DFT results

| Formula | Space group | System | expt. | Theory | Remark | Result |
|---|---|---|---|---|---|---|
| 6H-SiC | P63mc | +2% biaxial strain in the (0001) plane, other dimensions held | unstrained SiC (6H, P63mc): band gap = 3.0 eV (298 K) | HSE06@PBE | - | calculated band gap 2.87 eV |
| GaAlPBi | Ima2, #46 | - | - | PBE | - | volume 26.5 Å³/atom |
| BaSrTi<sub>2</sub>O<sub>6</sub> (BST50) | Fm-3m, #225 | (001)-plane biaxial strain: -4.5% | - | rigid-ion Morse (force field) | - | energy relative to the unstrained cell 42.49 meV/atom; mean in-plane stress, positive in tension -13.10 GPa |
| InScAl<sub>6</sub>N<sub>8</sub> | R-3m, #166 | (0001)-plane biaxial strain: +2% | - | PBE | - | lattice constant a 3.038 Å; lattice constant c 58.38 Å; density 4.631 g/cm³; mean distance to the nearest neighbour 2.111 Å; shortest distance from Al to its first shell of neighbours 2.074 Å; longest distance from Al to its first shell of neighbours 2.109 Å |
| HfGeO4 | R-3m | - | - | WC | - | calculated smallest direct gap 2.058 eV |
| LuMg<sub>2</sub> | P6<sub>3</sub>/mmc, #194 | - | - | WC | - | energy of formation 0.04 eV/atom |
| ordered Cd<sub>0.5</sub>Zn<sub>0.5</sub>S | P3m1, #156 | (0001)-plane biaxial strain: +1% | - | PBEsol | - | mean electron mass 0.14 m_e |
| ordered Si<sub>0.5</sub>Ge<sub>0.5</sub> | P-3m1, #164 | - | Si0.5Ge0.5 (alloy, amorphous): optical gap = 1.45 eV (film, hydrogenated a-Si,Ge:H, about 50 at.% Ge, glow discharge, Tauc plot) | HSE06 | doubtful: the step to a band edge, which was taken from another method's bands, may not hold here | calculated band gap 0.83 eV |
| GeSi<sub>2</sub> | P3m1, #156 | (11-20)-plane biaxial strain: -1.6% | - | HSE06 | - | calculated smallest direct gap 1.808 eV |
| GeC (germanium carbide) | P6<sub>3</sub>/mmc, #194 | at a pressure of 1 GPa | - | LDA | - | lowest optical phonon at the zone centre (negative if imaginary) 28.16 cm⁻¹ |
| Au<sub>2</sub>AgSb<sub>2</sub> | I4/mmm, #139 | - | - | PBEsol | - | energy of formation 0.18 eV/atom |
| Hf<sub>4</sub>La<sub>2</sub>LiNaO<sub>12</sub> | P1, #1 | - | - | WC | doubtful: it includes the strain energy of another functional's geometry | energy of formation -3.30 eV/atom |
| beta-yttrium disilicate | - | - | - | PBEsol | - | mean distance from the Y site to its 5 nearest neighbours 2.250 Å |
| Pb<sub>2</sub>Cs<sub>2</sub>Cl<sub>3</sub>Br<sub>3</sub> | Pmmm, #47 | - | - | PBEsol | - | hole mass (harmonic mean over directions) 0.150 m_e |
| Ir<sub>2</sub>Co<sub>3</sub>Cr<sub>3</sub> | P-6m2, #187 | - | - | PBEsol | - | density of states within about 0.2 eV of the Fermi level 1.019 states/eV per atom |
| TaHfSi<sub>4</sub> | F222, #22 | - | - | PBE | - | density 8.494 g/cm³; mean distance to the nearest neighbour 2.592 Å; lattice constant a 4.946 Å; lattice constant b 8.507 Å; lattice constant c 8.768 Å; mean distance from the Ta site to its 10 nearest neighbours 2.768 Å |
| In<sub>2</sub>AgNi | C2/m, #12 | - | - | PBEsol | - | energy of formation -0.08 eV/atom |
| Al<sub>4</sub>C<sub>2</sub>Ge | R3m, #160 | at a pressure of 16 GPa | - | PET-OMat-S (machine-learned potential) | - | volume 12.7 Å³/atom |
| Sn<sub>3</sub>Co<sub>7</sub>Ag<sub>2</sub> | P3m1, #156 | - | - | MACE-MPA-0 (machine-learned potential) | - | lowest optical phonon at the zone centre (negative if imaginary) 35.71 cm⁻¹ |
| Lu<sub>4</sub>AsPSe<sub>3</sub> | P-6m2, #187 | - | - | PET-MAD-S 1.6 (machine-learned potential) | without LO-TO splitting | top optical phonon 248 cm-1 |
| ordered In<sub>0.5</sub>Al<sub>0.5</sub>N | R-3m, #166 | - | - | revPBE | - | volume 10.9 Å³/atom |
| ordered CdSe<sub>0.5</sub>Te<sub>0.5</sub> | R3m, #160 | - | - | r2SCAN+rVV10+SOC | - | volume 31.4 Å³/atom |
| HfSiO<sub>4</sub> (hafnium silicate) | Cmmm, #65 | - | - | PBEsol0 | - | calculated smallest direct gap 4.146 eV |
| InNa<sub>5</sub>Se<sub>2</sub>S<sub>2</sub> | P2<sub>1</sub>, #4 | ε_[001] = -0.5%, uniaxial | - | PET-MAD-S 1.6 (machine-learned potential) | - | volume 24.7 Å³/atom |